{"compound": "HfBr4 on clean TiN(100)", "system": "intact molecule, surface coverage 0.86 nm^-2", "method": "vdW-DF2", "remark": "the same calculation in r2SCAN+rVV10 missed its lab check", "E_ads (negative for stable adsorption) [eV]": -2.57}
{"compound": "N2 adsorbed on Rh(111) precovered with 7.0 Cl per nm²", "system": "1.01 nm² cell", "method": "r2SCAN+rVV10//rev-vdW-DF2", "remark": "the same calculation in rev-vdW-DF2 missed its lab check on clean surfaces; the slab's lower magnetic state isn't used", "adsorption energy (negative values indicate binding) [eV]": -0.12}
{"compound": "ring species cyclo[CH2CH2CH2CH2CH2CH2CH2CH2] adsorbed on Si-terminated IrSi(011), axes ordered b < a < c", "method": "RPBE//rev-vdW-DF2", "remark": "the same calculation in rev-vdW-DF2 missed its lab check", "adsorption energy (negative values indicate binding) [eV]": 0.38, "E_form using CH4 gas and H2 gas as references [eV]": 7.18}
{"compound": "SiCl4 adsorbed on bare NiAl(110)", "system": "coverage 1.08 per nm², intact", "method": "r2SCAN+rVV10", "remark": "this method missed its lab check; at best metastable, as a reacted form is lower in r2SCAN+rVV10", "E_ads (negative for stable adsorption) [eV]": -0.37}
{"compound": "Al(CH3)3 adsorbed on Si(100)-(2×1) with each dimer atom bonded to a single Cl", "system": "intact molecule, surface coverage 0.85 nm^-2", "method": "HSE06-D3//r2SCAN+rVV10", "remark": "not checked against measurements; counts from the monomer, though the vapour can be largely dimers; at best metastable, as a reacted form is lower in r2SCAN+rVV10", "E_ads (negative for stable adsorption) [eV]": -0.43}
{"compound": "H2S adsorbed on bare Al(111)", "system": "coverage 0.91 per nm², intact", "method": "RPA@PBEsol//r2SCAN+rVV10", "remark": "not checked against measurements", "E_ads (negative for stable adsorption) [eV]": -0.11}
{"compound": "CH4 on Si-terminated tetragonal MoSi2(112)", "method": "rev-vdW-DF2", "remark": "this method missed its lab check", "adsorption energy (negative values indicate binding) [eV]": -0.14}
{"compound": "NiF2/NiSi(111) with mixed Ni/Si termination", "method": "RPBE//rev-vdW-DF2", "remark": "the same calculation in rev-vdW-DF2 missed its lab check; some starts fell apart, so it may be short-lived", "adsorption energy (negative values indicate binding) [eV]": -3.44, "formation energy referenced to solid Ni and gas-phase HF and H2 [eV]": -1.39}
{"compound": "CF2/monoclinic ZrO2(-111) adsorption system, bare surface", "system": "intact molecule, surface coverage 0.75 nm^-2", "method": "RPA+rSE@PBEsol//r2SCAN+rVV10", "remark": "not checked against measurements; partly dissociated, with a bond stretched by over 18%; at best metastable, as a reacted form is lower in r2SCAN+rVV10; a bond of the surface opens", "E_ads (negative for stable adsorption) [eV]": -1.69}
{"compound": "RuCp2 adsorbed on aminated monoclinic HfO2(001), with 3.8 bridging NH2 and 3.8 bridging OH per nm²", "system": "coverage 0.95 per nm², intact", "method": "HSE06-D3//r2SCAN+rVV10", "remark": "not checked against measurements; the surface is metastable, as it has a lower form", "E_ads (negative for stable adsorption) [eV]": -0.84}
{"compound": "SiMe3(NHSiMe3) adsorbed on bare Si0.5Ge0.5(100), with buckled dimers (p(2×2))", "system": "coverage 0.82 per nm², intact", "method": "r2SCAN+rVV10", "remark": "this method missed its lab check; one random arrangement of the alloy", "E_ads (negative for stable adsorption) [eV]": -1.04}
{"compound": "Pt(MeCp)(CH3)3 adsorbed on Pt(111)", "method": "RPBE//rev-vdW-DF2", "remark": "the same calculation in rev-vdW-DF2 missed its lab check", "adsorption energy (negative values indicate binding) [eV]": 0.25, "formation energy referenced to solid Pt and gas-phase CH4 and H2 [eV]": 10.99}